CaIr2SiSn (I4mm) / vdW-DF-cx / volume per atom 18.9 Å^3/atom